formula  symmetry  method  remark  bulk elastic modulus [GPa]
GaAlO₃  No. 8  DFT-PBEsol  doubtful: it relaxed to a cell whose proportions differ from the given one's by over 8%  140